Simulation summary

PBEsol on rescaled r2SCAN geometries run on cubic RuAl (Pm3̄m, No. 221), freestanding NW (wire axis ∥ [110], D = 0.57 nm), one 8-atom Al₄Ru₄ unit per period, alternative magnetic configuration with atomic moments totaling 0.46 μB, the largest 0.15 μB (remark: functionals differ widely on its moments; its moments gain little, and may vanish with more k-points) finished: total energy per 8-atom cell referenced to the spin configuration whose moments reach 0.06 μB and add up to 0.2 μB = 0.003 eV
r²SCAN run on cubic Mo (Im3̄m, No. 229), suspended (100)-oriented film, 1.1 nm in thickness,, 7 atomic layers, with 10.1 N atoms/nm² adsorbed in an ordered layer on the top face, in a competing spin state with moments of up to 0.51 μB that sum to 0.81 μB (remark: magnetic here, unlike the bulk, perhaps spuriously) finished: total energy per 8-atom cell referenced to the spin configuration whose moments reach 0.49 μB and add up to 0.55 μB = 0.002 eV